Calculated properties

One Ne atom in non-crystalline SiO2 (one amorphous cell, at its Si7O7 ring bottleneck, nearest atom 2.26 Å from the center in the gas-free matrix, minimum penetrant–matrix distance Ne–O 2.43 Å) was studied in r2SCAN+rVV10 (remark: not checked against measurements; a learned potential made the glass), where its permeation barrier (highest point on the lowest-barrier path through the glass, relative to the free gas) equals 0.26 eV, its bottleneck energy of the easiest diffusion path through the glass, relative to the most stable site equals 0.42 eV and its ZPE correction to the permeation barrier equals 0.03 eV.

Within rev-vdW-DF2 on r2SCAN+rVV10 geometries, one CO2 molecule in organosilicate glass (SiCOH) with two methyl groups to three Si (modelled as Si27C18O45H54) (at one cell's bottleneck, centred 1.68 Å from the nearest atom of the undisturbed glass, closest contact O to H 2.33 Å) (remark: not checked against measurements; the glass is a bond-switching model) is found to have a permeation barrier (highest point on the lowest-barrier path through the glass, relative to the free gas) of 0.18 eV and a bottleneck energy of the easiest diffusion path through the glass, relative to the most stable site of 0.51 eV.

Within PBE0-D3(BJ) on r2SCAN+rVV10 geometries, one Ar atom in non-crystalline ZrO2 (remark: not checked against measurements; a learned potential made the glass; in some cells a lower path may be missing, or what the saddle joins is unconfirmed, or the barrier is only a lower bound for its path) is found to have an activation energy for permeation, from the gas phase to the top of the easiest path through the glass (median of 5 cells) of 5.31 eV and a median diffusion barrier over 5 cells (highest point on the lowest-barrier path through the glass, relative to the lowest-energy site) of 4.00 eV.

One CO molecule in organosilica glass (SiCOH) with equimolar CH3 and Si (model composition Si22C22O33H66) (diffusion bottleneck in a single cell, its center 1.76 Å from the closest atom of the guest-free glass, closest contact d(O–H) = 2.34 Å) was studied in r2SCAN+rVV10 (remark: not checked against measurements; the glass is a bond-switching model), where its permeation barrier (highest point on the lowest-barrier path through the glass, relative to the free gas) equals 0.15 eV, its bottleneck energy of the easiest diffusion path through the glass, relative to the most stable site equals 0.41 eV and its ZPE correction to the permeation barrier equals 0.04 eV.

Within r2SCAN+rVV10, one Ne atom in phosphosilicate glass with one P to eight Si (modelled as Si32P4O74) (at one cell's bottleneck, in a ring of 9 Si, 1 P and 10 O atoms, centred 2.15 Å from the nearest atom of the undisturbed glass, closest contact Ne to O 2.46 Å) (remark: not checked against measurements; the glass is a bond-switching model) is found to have a permeation barrier (highest point on the lowest-barrier path through the glass, relative to the free gas) of 0.26 eV, a bottleneck energy of the easiest diffusion path through the glass, relative to the most stable site of 0.42 eV and a ZPE correction to the permeation barrier of 0.02 eV.

Within PBE0-D3(BJ) on r2SCAN+rVV10 geometries, one He atom in a-SiC:H with 42 at.% H (modeled as Si40C44H60) (diffusion bottleneck in a single cell, its center 1.83 Å from the closest atom of the guest-free glass, closest contact d(He–H) = 1.92 Å) (remark: not checked against measurements; the glass is a bond-switching model) is found to have a permeation barrier (highest point on the lowest-barrier path through the glass, relative to the free gas) of 0.26 eV and a bottleneck energy of the easiest diffusion path through the glass, relative to the most stable site of 0.27 eV.

Within rev-vdW-DF2 on r2SCAN+rVV10 geometries, one N2 molecule in amorphous SiBCN with 8% H (modelled as Si28B24N54C8H10) (at one cell's bottleneck, in a ring of 3 Si, 4 B, 1 C and 6 N atoms, centred 1.4 Å from the nearest atom of the undisturbed glass, closest contact N to H 1.91 Å) (remark: not checked against measurements; the glass is a bond-switching model; for the intact gas, which may also react with the glass) is found to have a permeation barrier (highest point on the lowest-barrier path through the glass, relative to the free gas) of 2.08 eV and a bottleneck energy of the easiest diffusion path through the glass, relative to the most stable site of 2.47 eV.

Within rev-vdW-DF2 on r2SCAN+rVV10 geometries, one NH3 molecule in BPSG (Si28B6P4O75 model, Si:B:P = 14:3:2) (passing through a ring of 9 Si, 1 P and 10 O at one periodic cell's bottleneck, centred 2.12 Å from the nearest atom of the undisturbed structure, closest contact 1.93 Å between H of the gas and O of the glass) (remark: not checked against measurements; the glass is a bond-switching model; a lower path may be missing) is found to have a permeation barrier (highest point on the lowest-barrier path through the glass, relative to the free gas) of 0.70 eV and a bottleneck energy of the easiest diffusion path through the glass, relative to the most stable site of 1.63 eV.

One He atom in amorphous Si3N4 (at one cell's bottleneck, in a ring of 4 Si and 4 N atoms, centred 1.39 Å from the nearest atom of the undisturbed glass, closest contact He to N 2.04 Å) was studied in PBE0-D3(BJ) on r2SCAN+rVV10 geometries (remark: not checked against measurements; a learned potential made the glass), where its permeation barrier (highest point on the lowest-barrier path through the glass, relative to the free gas) equals 2.11 eV and its bottleneck energy of the easiest diffusion path through the glass, relative to the most stable site equals 2.00 eV.

One triplet O2 molecule in organosilicate glass (SiCOH) with one methyl group to three Si (modelled as Si30C10O55H30) (at one cell's bottleneck, centred 1.66 Å from the nearest atom of the undisturbed glass, closest contact O to H 2.32 Å) was studied in r2SCAN+rVV10 (remark: not checked against measurements; the glass is a bond-switching model; the search can miss sites where the gas takes an electron or reacts; what the saddle joins is unconfirmed; the top is approximate, as no saddle converged), where its permeation barrier (highest point on the lowest-barrier path through the glass, relative to the free gas) equals 0.25 eV, its bottleneck energy of the easiest diffusion path through the glass, relative to the most stable site equals 0.50 eV and its ZPE correction to the permeation barrier equals 0.04 eV.

Within r2SCAN+rVV10, one Ar atom in a-Si:H with C_H = 10 at.% (simulation cell: H12Si108) (remark: not checked against measurements; a learned potential made the glass) is found to have an activation energy for permeation, from the gas phase to the top of the easiest path through the glass (median of 5 cells) of 4.20 eV, a permeation barrier height ΔE‡ + ΔZPE (highest point of the easiest path through the glass minus the free gas, median of 5 cells) of 4.23 eV, a median diffusion barrier over 5 cells (highest point on the lowest-barrier path through the glass, relative to the lowest-energy site) of 4.43 eV and a ZPE-corrected E_a for diffusion (energy maximum on the lowest-barrier route through the amorphous solid, relative to the deepest site, median of 5 cells) of 4.44 eV.

Within r2SCAN+rVV10, one NH3 molecule in a-SiN:H with 20 at.% H (Si44N62H26 model) (remark: not checked against measurements; the glass is a bond-switching model; for the intact gas, which may also react with the glass; in some cells a lower path may be missing) is found to have an activation energy for permeation, from the gas phase to the top of the easiest path through the glass (median of 5 cells) of 1.74 eV and a permeation barrier height ΔE‡ + ΔZPE (highest point of the easiest path through the glass minus the free gas, median of 5 cells) of 1.88 eV.

Within PBE0-D3(BJ) on r2SCAN+rVV10 geometries, one Ar atom in non-crystalline SiOCN with 11 atom % H (represented by Si40O40N18C10H14) (site: bottleneck of one cell, ring atoms: 11 Si, 2 C, 2 N, 7 O, center to nearest atom of undisturbed glass: 2.28 Å, closest contact: Ar–H 2.42 Å) (remark: not checked against measurements; the glass is a bond-switching model) is found to have a permeation barrier (highest point on the lowest-barrier path through the glass, relative to the free gas) of 0.30 eV and a bottleneck energy of the easiest diffusion path through the glass, relative to the most stable site of 0.55 eV.

One He atom in non-crystalline HfSiO4 (passing through a ring of 2 Hf, 3 Si and 5 O at one periodic cell's bottleneck, centred 2.28 Å from the nearest atom of the undisturbed structure, closest contact 2.39 Å between He of the gas and O of the glass) was studied in r2SCAN+rVV10 (remark: not checked against measurements; a learned potential made the glass), where its permeation barrier (highest point on the lowest-barrier path through the glass, relative to the free gas) equals 0.23 eV, its bottleneck energy of the easiest diffusion path through the glass, relative to the most stable site equals 0.28 eV and its ZPE correction to the permeation barrier equals 0.05 eV.

One H2 molecule in non-crystalline TiO2 (one amorphous cell, at its Ti4O4 ring bottleneck, nearest atom 1.83 Å from the center in the gas-free matrix, minimum penetrant–matrix distance H–O 1.91 Å) was studied in PBE0-D3(BJ) on r2SCAN+rVV10 geometries (remark: not checked against measurements; a learned potential made the glass; for the intact gas, which may also react with the glass), where its permeation barrier (highest point on the lowest-barrier path through the glass, relative to the free gas) equals 1.34 eV and its bottleneck energy of the easiest diffusion path through the glass, relative to the most stable site equals 1.29 eV.

One NO molecule in non-crystalline Si4O5N2 (site: one cell's bottleneck, ring: 8 Si, 3 N, 5 O, center to nearest atom of undisturbed glass: 1.97 Å, shortest contact: O–O 2.41 Å) was studied in r2SCAN+rVV10 (remark: not checked against measurements; a learned potential made the glass; the search can miss sites where the gas takes an electron or reacts), where its permeation barrier (highest point on the lowest-barrier path through the glass, relative to the free gas) equals 0.72 eV and its ZPE correction to the permeation barrier equals 0.05 eV.

One Kr atom in amorphous sp²-bonded BN (at one cell's bottleneck, in a ring of 8 B and 8 N atoms, centred 2.02 Å from the nearest atom of the undisturbed glass, closest contact Kr to B 2.48 Å) was studied in r2SCAN on r2SCAN+rVV10 geometries (remark: not checked against measurements; the glass is a bond-switching model), where its permeation barrier (highest point on the lowest-barrier path through the glass, relative to the free gas) equals 3.05 eV and its bottleneck energy of the easiest diffusion path through the glass, relative to the most stable site equals 2.40 eV.

Within r2SCAN on r2SCAN+rVV10 geometries, one H2 molecule in amorphous Al3O3N (at one cell's bottleneck, in a ring of 4 Al, 1 N and 3 O atoms, centred 0.94 Å from the nearest atom of the undisturbed glass, closest contact H to O 1.60 Å) (remark: not checked against measurements; a learned potential made the glass; bonds of the glass change; for the intact gas, which may also react with the glass) is found to have a permeation barrier (highest point on the lowest-barrier path through the glass, relative to the free gas) of 2.51 eV and a bottleneck energy of the easiest diffusion path through the glass, relative to the most stable site of 2.04 eV.

One Ne atom in carbon-bridged OSG (SiCOH) with bridging CH2:O = 1:3 (model Si32C16O48H32) was studied in rev-vdW-DF2 on r2SCAN+rVV10 geometries (remark: not checked against measurements; the glass is a bond-switching model), where its activation energy for permeation, from the gas phase to the top of the easiest path through the glass (median of 5 cells) equals 0.33 eV and its median diffusion barrier over 5 cells (highest point on the lowest-barrier path through the glass, relative to the lowest-energy site) equals 0.41 eV.

Within PBE0-D3(BJ) on r2SCAN+rVV10 geometries, one H2 molecule in hydrogenated amorphous carbon (a-C:H) with 36% H (modelled as C96H54) (at one cell's bottleneck, in a ring of 21 C atoms, centred 1.46 Å from the nearest atom of the undisturbed glass, closest contact H to H 1.82 Å) (remark: the same calculation in r2SCAN+rVV10 missed its lab check on average over such films; the glass is a bond-switching model) is found to have a permeation barrier (highest point on the lowest-barrier path through the glass, relative to the free gas) of 0.53 eV and a bottleneck energy of the easiest diffusion path through the glass, relative to the most stable site of 0.71 eV.

One NO molecule in amorphous SiCN:H with a hydrogen content of 21 at.% (simulation cell Si46N32C26H28) was studied in rev-vdW-DF2 on r2SCAN+rVV10 geometries (remark: not checked against measurements; the glass is a bond-switching model; the search can miss sites where the gas takes an electron or reacts; for the intact gas, which may also react with the glass; may be too low, as a cell with no path isn't counted; in some cells the gas reacts beyond the saddle), where its activation energy for permeation, from the gas phase to the top of the easiest path through the glass (median of 3 cells) equals 0.93 eV and its median diffusion barrier over 3 cells (highest point on the lowest-barrier path through the glass, relative to the lowest-energy site) equals 1.30 eV.

One CO2 molecule in hydrogenated amorphous silicon carbonitride (SiCN:H) with 39% H (modelled as Si36N22C28H54) was studied in r2SCAN+rVV10 (remark: not checked against measurements; the glass is a bond-switching model; for the intact gas, which may also react with the glass; in some cells the top is approximate, as no saddle converged), where its activation energy for permeation, from the gas phase to the top of the easiest path through the glass (median of 5 cells) equals 0.18 eV, its permeation barrier height ΔE‡ + ΔZPE (highest point of the easiest path through the glass minus the free gas, median of 5 cells) equals 0.21 eV, its median diffusion barrier over 5 cells (highest point on the lowest-barrier path through the glass, relative to the lowest-energy site) equals 0.65 eV and its ZPE-corrected E_a for diffusion (energy maximum on the lowest-barrier route through the amorphous solid, relative to the deepest site, median of 5 cells) equals 0.65 eV.